First-principles data

r2SCAN+rVV10 predicts that a Mo atom (bonded to O and 4 Cl, and to O of the surface) of intact adsorbed MoOCl4 on clean anatase TiO2(101) (0.86 nm⁻² coverage) (remark: partly dissociated, with a bond stretched by over 18%; at best metastable, as a reacted form is lower) has a Mo-O bond distance of 1.66 Å, a shortest Mo–Cl bond length of 2.28 Å, a longest Mo-Cl bond distance of 2.86 Å, a molybdenum–oxygen bond distance to the surface of 1.90 Å and a vertical position with respect to the top non-H surface atom prior to adsorption of 2.0 Å. r2SCAN+rVV10 predicts that a surface Mo atom (bonded to O and 10 Mo, and to Co of the adsorbate; 1.1 Å below the adsorbate-free surface's top heavy atom) beside reacted dicobalt hexacarbonyl tert-butylacetylene (rearranged) on Mo(110) with half a monolayer of O adsorbed at three-fold hollows in a (2×1) pattern (0.55 nm⁻² coverage) (remark: other products may be lower) has a Mo-O bond distance of 2.07 Å, a shortest Mo–Mo bond length of 2.59 Å, a longest Mo-Mo bond distance of 3.25 Å and a Mo–Co bond length to the adsorbate of 2.88 Å.